Relaxed structures from a DFT study of Re on Si's site at the 30° Shockley partial in Si (Fd-3m)

They can include metastable forms and reference structures, such as a clean host or a free molecule. Learned potentials proposed many of the starting structures, and made any amorphous part.

The defect in the dipole's cell (ReSi575, charge +1), relaxed in r2SCAN:
576
Lattice="20.5541 -18.8822 0.9265 19.5229 18.8822 -0.7957 0 0 15.3992" pbc="T T T"
Si 11.988 9.023 -0.319
Si 27.569 9.821 -0.264
Si 16.5 5.888 -0.151
Si 25.387 6.669 -0.167
Si 25.364 9.018 -0.183
Si 14.227 9.806 -0.208
Si 14.25 12.175 -0.196
Si 16.553 3.531 -0.081
Si 23.24 3.528 -0.057
Si 23.178 5.88 -0.119
Si 18.725 6.666 -0.122
Si 18.705 9.023 -0.142
Si 20.928 9.805 -0.137
Si 20.935 12.162 -0.113
Si 16.493 12.949 -0.127
Si 23.155 12.948 -0.137
Si 16.549 15.309 -0.063
Si 23.187 15.304 -0.075
Si 21.031 2.74 -0.035
Si 18.791 16.103 -0.031
Si 12.379 -0.411 0.141
Si 18.934 -0.394 0.092
Si 25.79 -0.37 0.116
Si 14.553 0.389 0.072
Si 21.145 0.388 0.082
Si 28.073 0.429 0.129
Si 12.422 -2.777 0.264
Si 25.798 -2.725 0.28
Si 28.077 -6.674 0.407
Si 10.287 -6.032 0.432
Si 10.282 -3.724 0.432
Si 30.304 -5.863 0.505
Si 30.288 -3.481 0.455
Si 8.048 -6.728 0.553
Si 5.872 -2.775 0.664
Si 32.549 -2.766 0.731
Si 5.942 -0.394 0.84
Si 3.775 0.408 0.93
Si 32.566 -0.428 1.056
Si 39.525 -0.411 1.058
Si 37.332 0.409 1.085
Si 4.058 2.761 1.155
Si 6.328 3.526 1.238
Si 6.372 5.89 1.316
Si 33.119 3.618 1.409
Si 30.915 2.816 1.526
Si 33.134 5.965 1.467
Si 8.622 6.641 1.518
Si 28.707 6.707 1.609
Si 28.693 9.049 1.633
Si 10.87 9.83 1.579
Si 9.18 -0.623 1.712
Si 10.948 2.692 1.679
Si 13.134 5.876 1.68
Si 26.512 5.889 1.745
Si 15.353 9.029 1.731
Si 24.253 9.798 1.749
Si 13.173 3.513 1.763
Si 26.57 3.536 1.802
Si 19.845 5.88 1.812
Si 15.365 6.666 1.757
Si 22.062 6.662 1.804
Si 22.037 9.015 1.785
Si 17.585 9.808 1.778
Si 24.252 12.147 1.77
Si 17.601 12.168 1.801
Si 19.831 12.951 1.82
Si 17.685 2.744 1.866
Si 24.369 2.741 1.868
Si 19.903 3.526 1.875
Si 19.878 15.308 1.887
Si 22.104 16.104 1.873
Si 15.604 -0.398 2.044
Si 22.311 -0.398 1.996
Si 11.242 0.366 2.037
Si 17.812 0.392 2.01
Si 24.53 0.389 1.969
Si 17.958 -16.106 2.083
Si 20.187 -15.313 2.069
Si 20.24 -12.953 2.145
Si 20.189 -3.53 2.117
Si 15.73 -2.752 2.129
Si 22.41 -2.75 2.127
Si 22.472 -12.17 2.163
Si 15.825 -12.15 2.191
Si 15.822 -9.799 2.223
Si 22.494 -9.806 2.195
Si 18.041 -9.02 2.188
Si 24.73 -9.023 2.245
Si 18.02 -6.666 2.178
Si 24.734 -6.653 2.228
Si 13.572 -5.902 2.24
Si 20.239 -5.885 2.171
Si 13.53 -3.549 2.191
Si 26.972 -3.468 2.235
Si 29.39 -0.21 2.156
Si 11.388 -9.059 2.344
Si 26.972 -5.851 2.308
Si 9.166 -2.883 2.323
Si 29.217 -2.608 2.342
Si 29.195 -9.859 2.403
Si 11.376 -6.721 2.367
Si 31.433 -6.67 2.464
Si 6.94 -5.957 2.495
Si 6.957 -3.619 2.539
Si 33.675 -5.898 2.634
Si 33.709 -3.52 2.694
Si 7.246 0.364 2.69
Re 31.571 0.898 2.716
Si 35.975 -2.782 2.785
Si 2.701 -0.409 2.848
Si 36.161 -0.418 2.947
Si 0.508 0.401 2.893
Si 34.004 0.494 3.132
Si 7.473 2.704 3.147
Si 34.181 2.848 3.344
Si 32.032 6.722 3.417
Si 9.745 3.429 3.535
Si 29.819 3.623 3.513
Si 9.75 5.82 3.477
Si 29.816 5.965 3.517
Si 11.988 9.024 3.532
Si 11.986 6.643 3.578
Si 14.222 9.819 3.638
Si 27.582 9.809 3.579
Si 14.32 2.735 3.729
Si 27.662 2.746 3.739
Si 16.495 5.883 3.699
Si 23.186 5.88 3.726
Si 18.721 6.664 3.728
Si 25.397 6.671 3.675
Si 18.704 9.022 3.705
Si 25.369 9.022 3.662
Si 20.928 9.806 3.711
Si 14.238 12.194 3.653
Si 20.941 12.163 3.733
Si 23.163 12.949 3.709
Si 16.481 12.959 3.722
Si 21.036 2.741 3.808
Si 16.546 3.525 3.769
Si 23.245 3.526 3.784
Si 16.527 15.322 3.793
Si 23.209 15.307 3.77
Si 18.768 16.107 3.818
Si 18.971 -0.394 3.925
Si 25.605 -0.4 3.928
Si 21.18 0.389 3.909
Si 27.814 0.387 3.858
Si 21.269 -16.115 3.985
Si 16.893 -15.288 4.035
Si 23.512 -15.322 4.013
Si 19.064 -2.748 4.031
Si 12.228 -0.428 4.046
Si 14.444 0.385 3.951
Si 23.571 -12.962 4.09
Si 16.917 -12.936 4.105
Si 19.14 -12.161 4.079
Si 19.148 -9.805 4.11
Si 21.373 -9.027 4.117
Si 21.357 -6.67 4.104
Si 16.906 -5.889 4.104
Si 23.585 -5.893 4.135
Si 16.854 -3.536 4.053
Si 23.541 -3.536 4.072
Si 12.416 -2.774 4.121
Si 25.767 -2.748 4.116
Si 25.814 -12.189 4.158
Si 12.507 -9.828 4.239
Si 25.841 -9.822 4.183
Si 14.714 -9.026 4.159
Si 14.695 -6.676 4.152
Si 28.081 -9.045 4.301
Si 28.09 -6.665 4.258
Si 10.244 -5.912 4.288
Si 10.224 -3.551 4.295
Si 30.338 -3.474 4.304
Si 8.046 -6.726 4.402
Si 30.327 -5.859 4.363
Si 5.912 -2.794 4.506
Si 32.61 -2.759 4.64
Si 6.121 -0.432 4.628
Si 3.91 0.39 4.732
Si 39.427 -0.403 4.909
Si 32.871 -0.425 4.967
Si 37.209 0.41 4.96
Si 30.759 0.546 5.001
Si 4.077 2.754 4.994
Si 6.341 3.517 5.071
Si 6.381 5.885 5.157
Si 33.106 3.644 5.294
Si 33.126 5.977 5.334
Si 30.914 2.851 5.423
Si 8.627 6.641 5.363
Si 10.872 9.831 5.432
Si 10.922 2.678 5.544
Si 13.126 5.865 5.533
Si 28.709 6.69 5.482
Si 28.695 9.037 5.486
Si 13.16 3.498 5.617
Si 26.505 5.895 5.597
Si 15.359 6.661 5.605
Si 22.065 6.661 5.648
Si 15.351 9.027 5.574
Si 22.037 9.014 5.632
Si 17.585 9.806 5.624
Si 24.253 9.795 5.597
Si 24.248 12.144 5.622
Si 17.602 12.167 5.642
Si 17.69 2.744 5.711
Si 24.353 2.741 5.72
Si 19.906 3.526 5.72
Si 26.548 3.544 5.654
Si 19.847 5.88 5.658
Si 19.832 12.952 5.662
Si 19.881 15.311 5.725
Si 22.11 16.106 5.709
Si 15.639 -0.4 5.849
Si 17.838 0.392 5.83
Si 24.483 0.39 5.842
Si 17.938 -16.112 5.946
Si 20.172 -15.319 5.922
Si 22.277 -0.4 5.86
Si 28.853 -0.431 5.866
Si 20.228 -12.96 5.997
Si 22.46 -12.177 6.015
Si 15.821 -12.148 6.048
Si 22.482 -9.817 6.046
Si 18.039 -9.02 6.041
Si 18.017 -6.667 6.032
Si 20.236 -5.887 6.023
Si 13.536 -3.554 6.038
Si 20.184 -3.533 5.969
Si 15.735 -2.753 5.97
Si 22.403 -2.753 5.978
Si 11.092 0.347 5.987
Si 15.822 -9.799 6.077
Si 24.715 -9.042 6.096
Si 24.707 -6.681 6.077
Si 13.576 -5.907 6.082
Si 26.901 -3.54 6.083
Si 11.387 -9.066 6.169
Si 11.378 -6.728 6.167
Si 26.94 -5.902 6.157
Si 29.139 -2.753 6.171
Si 29.197 -9.858 6.252
Si 31.441 -6.67 6.325
Si 6.935 -5.961 6.347
Si 9.141 -2.873 6.301
Si 6.941 -3.623 6.417
Si 33.682 -5.903 6.507
Si 33.728 -3.533 6.588
Si 2.742 -0.405 6.631
Si 7.085 0.392 6.64
Si 35.98 -2.764 6.658
Si 0.538 0.402 6.686
Si 36.09 -0.395 6.88
Si 9.138 -0.62 6.955
Si 33.882 0.465 7.001
Si 7.444 2.722 7.016
Si 34.155 2.813 7.181
Si 9.743 5.825 7.33
Si 32.02 6.734 7.281
Si 9.73 3.438 7.39
Si 29.824 3.567 7.41
Si 29.822 5.921 7.393
Si 11.983 6.642 7.429
Si 11.99 9.021 7.382
Si 27.572 9.812 7.421
Si 16.501 5.887 7.545
Si 25.388 6.669 7.527
Si 25.364 9.018 7.512
Si 14.229 9.805 7.49
Si 14.254 12.174 7.505
Si 14.335 2.734 7.576
Si 27.643 2.768 7.587
Si 16.555 3.53 7.616
Si 23.234 3.527 7.638
Si 23.178 5.88 7.576
Si 18.727 6.666 7.576
Si 18.705 9.023 7.554
Si 20.929 9.805 7.56
Si 20.934 12.163 7.582
Si 23.154 12.948 7.559
Si 16.494 12.951 7.569
Si 16.553 15.312 7.638
Si 23.186 15.305 7.621
Si 21.026 2.739 7.66
Si 18.792 16.105 7.666
Si 21.277 -16.117 7.827
Si 12.382 -0.411 7.842
Si 18.932 -0.396 7.785
Si 25.594 -0.405 7.785
Si 14.558 0.388 7.772
Si 21.142 0.387 7.77
Si 27.781 0.422 7.758
Si 16.86 -15.305 7.893
Si 23.52 -15.327 7.851
Si 23.575 -12.967 7.934
Si 19.13 -12.169 7.931
Si 16.846 -3.533 7.905
Si 23.529 -3.541 7.925
Si 19.056 -2.749 7.883
Si 16.907 -12.949 7.959
Si 25.819 -12.199 8.003
Si 19.144 -9.812 7.961
Si 25.84 -9.83 8.031
Si 14.707 -9.026 8.013
Si 21.369 -9.032 7.968
Si 14.684 -6.676 8.006
Si 21.353 -6.675 7.955
Si 16.896 -5.887 7.956
Si 23.579 -5.898 7.986
Si 12.424 -2.778 7.964
Si 25.754 -2.756 7.973
Si 12.49 -9.804 8.096
Si 28.082 -6.672 8.111
Si 10.288 -6.034 8.13
Si 10.283 -3.725 8.131
Si 28.079 -9.051 8.152
Si 8.05 -6.734 8.243
Si 30.318 -5.855 8.214
Si 30.321 -3.467 8.17
Si 5.87 -2.775 8.36
Si 32.589 -2.717 8.508
Si 5.935 -0.393 8.53
Si 3.766 0.409 8.617
Si 39.518 -0.407 8.734
Si 37.323 0.407 8.774
Si 4.055 2.761 8.852
Si 6.326 3.526 8.937
Si 32.792 -0.372 8.951
Si 6.372 5.89 9.016
Si 33.104 3.622 9.145
Si 33.131 5.96 9.181
Si 8.622 6.64 9.217
Si 28.693 6.729 9.313
Si 28.686 9.065 9.329
Si 10.873 9.829 9.28
Si 9.177 -0.623 9.41
Si 10.949 2.691 9.378
Si 30.901 2.873 9.356
Si 13.136 5.874 9.38
Si 26.502 5.901 9.449
Si 15.357 9.024 9.427
Si 24.254 9.798 9.447
Si 13.175 3.511 9.462
Si 26.541 3.548 9.516
Si 19.846 5.88 9.511
Si 15.368 6.662 9.455
Si 22.064 6.661 9.503
Si 22.038 9.015 9.483
Si 17.588 9.806 9.475
Si 24.251 12.147 9.467
Si 17.604 12.166 9.497
Si 19.833 12.951 9.517
Si 17.687 2.744 9.566
Si 24.347 2.744 9.571
Si 19.905 3.524 9.575
Si 19.882 15.308 9.584
Si 22.107 16.105 9.571
Si 15.613 -0.397 9.746
Si 22.269 -0.401 9.706
Si 28.819 -0.386 9.721
Si 11.241 0.365 9.736
Si 17.824 0.392 9.713
Si 24.466 0.391 9.692
Si 17.959 -16.112 9.785
Si 20.184 -15.318 9.768
Si 20.236 -12.96 9.844
Si 20.181 -3.534 9.819
Si 15.732 -2.751 9.83
Si 22.398 -2.754 9.831
Si 22.466 -12.179 9.862
Si 15.82 -12.149 9.9
Si 15.822 -9.8 9.926
Si 22.484 -9.82 9.895
Si 18.038 -9.021 9.89
Si 24.716 -9.044 9.945
Si 18.017 -6.669 9.879
Si 24.705 -6.682 9.927
Si 13.573 -5.9 9.94
Si 20.234 -5.888 9.872
Si 13.532 -3.547 9.891
Si 26.897 -3.535 9.937
Si 11.385 -9.055 10.049
Si 26.936 -5.898 10.008
Si 9.165 -2.883 10.021
Si 29.121 -2.717 10.024
Si 30.882 0.613 9.972
Si 29.197 -9.86 10.104
Si 11.375 -6.718 10.069
Si 31.447 -6.672 10.168
Si 6.94 -5.96 10.188
Si 6.956 -3.62 10.234
Si 33.694 -5.911 10.345
Si 33.741 -3.545 10.41
Si 7.238 0.363 10.385
Si 36.007 -2.777 10.494
Si 2.701 -0.408 10.538
Si 0.509 0.401 10.581
Si 36.28 -0.421 10.699
Si 34.124 0.391 10.792
Si 7.47 2.702 10.845
Si 34.2 2.768 11.006
Si 32.028 6.726 11.125
Si 9.743 3.427 11.233
Si 29.788 3.725 11.239
Si 9.749 5.818 11.176
Si 29.789 6.033 11.241
Si 11.99 9.02 11.231
Si 11.986 6.64 11.277
Si 14.229 9.803 11.339
Si 27.577 9.82 11.28
Si 14.321 2.735 11.429
Si 27.656 2.77 11.438
Si 16.496 5.882 11.399
Si 23.184 5.882 11.43
Si 18.723 6.664 11.427
Si 25.393 6.675 11.383
Si 18.706 9.022 11.405
Si 25.367 9.026 11.365
Si 20.93 9.805 11.411
Si 14.252 12.17 11.353
Si 20.942 12.163 11.433
Si 16.491 12.947 11.424
Si 23.164 12.949 11.409
Si 21.033 2.741 11.514
Si 16.548 3.524 11.47
Si 23.24 3.527 11.495
Si 16.546 15.306 11.492
Si 23.209 15.307 11.469
Si 18.784 16.103 11.522
Si 18.976 -0.392 11.64
Si 21.186 0.39 11.638
Si 27.713 0.406 11.622
Si 21.27 -16.116 11.684
Si 16.88 -15.307 11.734
Si 23.513 -15.323 11.712
Si 19.066 -2.746 11.736
Si 12.229 -0.427 11.745
Si 25.542 -0.397 11.657
Si 14.446 0.386 11.65
Si 16.918 -12.95 11.803
Si 23.571 -12.964 11.79
Si 19.137 -12.167 11.778
Si 19.146 -9.81 11.81
Si 21.37 -9.031 11.817
Si 21.352 -6.674 11.806
Si 16.908 -5.886 11.806
Si 23.577 -5.897 11.837
Si 16.856 -3.534 11.756
Si 23.529 -3.541 11.778
Si 12.416 -2.772 11.82
Si 25.748 -2.747 11.825
Si 25.814 -12.191 11.858
Si 12.51 -9.825 11.943
Si 25.84 -9.823 11.883
Si 14.715 -9.021 11.861
Si 14.696 -6.672 11.854
Si 28.081 -9.046 12.001
Si 28.088 -6.667 11.957
Si 10.242 -5.908 11.989
Si 10.223 -3.548 11.995
Si 30.339 -3.461 12.001
Si 8.042 -6.718 12.1
Si 30.327 -5.85 12.053
Si 5.913 -2.797 12.204
Si 32.624 -2.74 12.326
Si 6.116 -0.433 12.326
Si 3.904 0.39 12.432
Si 30.945 0.606 12.429
Si 39.489 -0.411 12.63
Si 32.998 -0.412 12.694
Si 37.302 0.401 12.675
Si 4.075 2.753 12.694
Si 6.34 3.516 12.771
Si 6.38 5.884 12.857
Si 33.136 3.616 12.953
Si 33.146 5.956 13.02
Si 30.94 2.866 13.054
Si 8.627 6.64 13.062
Si 10.87 9.832 13.128
Si 10.921 2.678 13.243
Si 13.126 5.865 13.233
Si 28.693 6.738 13.197
Si 28.686 9.071 13.197
Si 13.159 3.498 13.316
Si 26.505 5.898 13.305
Si 15.36 6.658 13.307
Si 15.353 9.022 13.278
Si 22.037 9.016 13.334
Si 17.587 9.802 13.326
Si 24.252 9.797 13.3
Si 24.247 12.145 13.324
Si 17.606 12.162 13.347
Si 17.69 2.746 13.415
Si 24.359 2.742 13.429
Si 19.907 3.527 13.425
Si 26.551 3.544 13.365
Si 19.847 5.881 13.361
Si 22.064 6.663 13.352
Si 19.836 12.949 13.366
Si 19.887 15.307 13.429
Si 22.115 16.105 13.414
Si 29.024 -0.342 13.476
Si 17.837 0.394 13.537
Si 17.954 -16.116 13.638
Si 20.18 -15.316 13.624
Si 15.638 -0.398 13.552
Si 22.307 -0.394 13.596
Si 24.525 0.394 13.608
Si 20.235 -12.958 13.696
Si 22.464 -12.172 13.715
Si 15.829 -12.145 13.741
Si 22.486 -9.812 13.745
Si 18.043 -9.017 13.741
Si 18.021 -6.664 13.734
Si 20.24 -5.883 13.726
Si 13.536 -3.551 13.739
Si 20.19 -3.528 13.674
Si 15.735 -2.751 13.671
Si 22.411 -2.748 13.689
Si 11.09 0.347 13.686
Si 15.827 -9.797 13.775
Si 24.72 -9.034 13.796
Si 24.716 -6.67 13.775
Si 13.577 -5.902 13.782
Si 26.922 -3.512 13.778
Si 29.154 -2.691 13.848
Si 11.387 -9.058 13.869
Si 11.379 -6.722 13.868
Si 26.949 -5.881 13.852
Si 29.197 -9.859 13.952
Si 31.438 -6.668 14.016
Si 9.14 -2.872 14.001
Si 6.934 -5.96 14.051
Si 6.94 -3.622 14.119
Si 33.688 -5.921 14.194
Si 33.735 -3.558 14.249
Si 35.992 -2.778 14.349
Si 2.759 -0.407 14.347
Si 7.082 0.392 14.341
Si 0.562 0.399 14.408
Si 36.175 -0.418 14.583
Si 9.136 -0.62 14.655
Si 33.979 0.405 14.714
Si 7.443 2.721 14.716
Si 34.169 2.769 14.855
Si 29.84 3.586 15.028
Si 9.742 5.825 15.03
Si 32.034 6.732 14.96
Si 9.729 3.437 15.09
Si 29.834 5.936 15.071
Si 11.982 6.643 15.128
Si 14.332 2.735 15.276
Si 27.683 2.746 15.276
Si 21.282 -16.116 15.529
Si 16.862 -15.312 15.583
Si 23.523 -15.325 15.554
Si 23.577 -12.966 15.634
Si 19.134 -12.166 15.629
Si 16.847 -3.531 15.606
Si 23.563 -3.518 15.628
Si 19.058 -2.747 15.585
Si 16.912 -12.953 15.651
Si 25.819 -12.198 15.703
Si 19.151 -9.808 15.66
Si 25.84 -9.829 15.73
Si 14.711 -9.022 15.709
Si 21.376 -9.023 15.668
Si 14.686 -6.673 15.705
Si 21.368 -6.663 15.656
Si 16.898 -5.884 15.656
Si 23.598 -5.879 15.688
Si 12.498 -9.805 15.789
Si 28.076 -9.052 15.85
